DFT results

crystal; symmetry; system; theory; remark; result
cubic BAs; F-43m; Ni on B's site, net spin 2 μB at charge -1 and 1 μB at charge -2; HISS; such values missed their lab check; "0 K emission peak width (FWHM) for capture of a CBM electron by the -1 charge state 0.11 eV; FWHM at 0 K of the luminescence from hole capture by a centre of charge -2 0.13 eV"
CH2N(ads) → HCN(ads) + H(ads) on Mo3Si(110) (Si termination, Si precoverage 17.7 nm⁻²); -; in-plane cell area 1.35 nm²; r2SCAN+rVV10//rev-vdW-DF2; "the same calculation in rev-vdW-DF2 missed its lab check on clean surfaces' barriers; the surface itself rearranges; the search may have missed a lower arrangement of the layer"; TS energy shift, covered minus clean surface, gas-referenced 0.08 eV
baddeleyite (ZrO2); -; Al–Ta complex (AlZr–TaZr), charge -1, spin 1/2, about C1 symmetry, nucleus: Al with 6 O at 1.86 to 2.12 Å, part of the defect, 3.77 Å from the atom with the most spin; hybrid DFT (HSE06); the isotropic part lacks core polarization; "a_iso(²⁷Al) 2.92 MHz; ²⁷Al dipolar hyperfine coupling b (A_∥ = a_iso + 2b) 0.42 MHz"
3C-GaP; -; N–S complex (NP–SP), charge 0, spin 1/2, about Cs symmetry, nucleus: Ga with 3 P at 2.34 to 2.35 Å and 1 S at 2.40 Å, 4.31 Å from the atom with the most spin; DD-PBE0 on HSE06 geometries; this charge is never the stable one; Voronoi atomic spin population ρ 0.036 electrons
tetragonal (P42/nmc) Hf0.75Zr0.25O2 with Ti on 6.25% of the cation sites; -; stress-free, one quasi-random Hf23Zr7Ti2O64 cell; DFT (r2SCAN); "the same calculation in r2SCAN+rVV10 missed its lab check; the tetragonal cell is distorted, and is tetragonal only on average; the cell is held, and may deform if free; linear only in small fields"; "mean strain-clamped static permittivity, electronic plus ionic 58.6; smallest principal static relative permittivity, strain-clamped 18.8; intermediate principal static dielectric constant at constant strain 65.4; maximum principal static dielectric constant, strain-clamped 91.7"
Ru(0001), with a quarter layer of O in hcp hollows (2×2); -; "O atom (bonded to C; one of 3 alike) of intact adsorbed Cr(CO)6, coverage 0.99 per nm²"; r2SCAN ΔSCF on r2SCAN+rVV10 geometries; "not checked against measurements; at best metastable, as a reacted form is lower"; "ΔBE(O 1s) vs. O bonded to C in Cr(CO)6(g) (adsorbate-free surface work function Φ added) -1.76 eV; O 1s BE shift, initial-state part (adsorbate-free surface WF added, reference: O bonded to C in gas-phase Cr(CO)6) 0.42 eV; electronic relaxation part of the work-function-corrected oxygen 1s XPS shift vs. O attached to C in Cr(CO)6 vapour (Φ of the adsorbate-free surface added) -2.18 eV"
non-crystalline In-Zn oxide of metal composition In:Zn = 2:1; -; "In atom (with a share of the trapped electrons; neighbours O at 2.08, 2.09 and 2.28 Å; nearest metal Zn at 2.60 Å; 2.93 Å from the defect) at interstitial H (charge -1; as a hydroxyl; nearest metals Zn at 2.4 Å, In at 2.8 Å, In at 2.9 Å, In at 3.0 Å and In at 3.1 Å)"; DFT (r2SCAN); "a learned potential made the glass; metals trap two of the electrons, and in HSE06 such forms are almost never as stable as charge +1"; excess s-electron population in the atomic sphere over that of the same atom in the absence of the defect 0.18
Ti(0001) with one Ti atom 2.2 Å below the surface replaced by S; -; -; RPBE on rescaled rev-vdW-DF2 geometries; "the same calculation in rev-vdW-DF2 missed its lab check on pure metals; magnetic, but relaxed without spin; a whole plane shifted sideways, so it may depend on the slab's size"; "formation energy of substitutional S on the Ti site relative to H2S(g) − H2(g) and Ti(s) -0.96 eV; solute segregation energy (zero at the corresponding site 4.5 Å deep, negative where this site is more stable) -0.35 eV"